Calculated properties

## cubic K3VO4 (P2_13)
r2SCAN meta-GGA results
density: 2.73 g/cm³
energy above competing phases: 17 meV/atom
cohesive energy: 4.67 eV/atom

## trigonal Sn2Sb2Te3Se2 (P-3m1)
r2SCAN+rVV10 results
density: 6.29 g/cm³
cohesive energy: 3.05 eV/atom

## hexagonal SiAs (P6_3/mmc)
r2SCAN+rVV10 results
density: 3.73 g/cm³
energy above competing phases: 15 meV/atom
cohesive energy: 4.04 eV/atom
measured: SiAs (C2/m): density = 3.76 g/cm³

## rhombohedral PtZnSn (R-3m)
r2SCAN+rVV10 results
density: 10.79 g/cm³
energy above competing phases: 68 meV/atom
cohesive energy: 4.19 eV/atom
states at Fermi level: 0.33 per eV per atom

## La3RuI3 (P21/m)
HSE06+D3 results
density: 6.23 g/cm³
energy above competing phases: -41 meV/atom

## hexagonal CsRuBr3 (P6_3/mmc)
r2SCAN meta-GGA results
density: 5.03 g/cm³
energy above competing phases: 109 meV/atom
cohesive energy: 3.18 eV/atom

## trigonal Rb2Zr3Se5 (P-3m1)
r2SCAN+rVV10 results
density: 5.49 g/cm³
energy above competing phases: 72 meV/atom
cohesive energy: 4.83 eV/atom
states at Fermi level: 0.35 per eV per atom

## rhombohedral PbSbTe2 (R-3m)
r2SCAN meta-GGA results
density: 7.41 g/cm³
energy above competing phases: 168 meV/atom
cohesive energy: 2.61 eV/atom
states at Fermi level: 0.60 per eV per atom

## orthorhombic LuYS3 (Pnma)
r2SCAN meta-GGA results
density: 5.70 g/cm³
energy above competing phases: 31 meV/atom
cohesive energy: 5.80 eV/atom

## NaRu2P2 (I4/mmm)
r2SCAN meta-GGA results
density: 6.15 g/cm³
energy above competing phases: -39 meV/atom
cohesive energy: 4.79 eV/atom
states at Fermi level: 0.47 per eV per atom

## LiNbO3-type ZnGeO3
r2SCAN meta-GGA results
density: 6.52 g/cm³
energy above competing phases: 81 meV/atom
cohesive energy: 4.47 eV/atom

## TiP2S6 (Fdd2)
r2SCAN+rVV10 results
density: 2.25 g/cm³
energy above competing phases: -36 meV/atom
cohesive energy: 4.07 eV/atom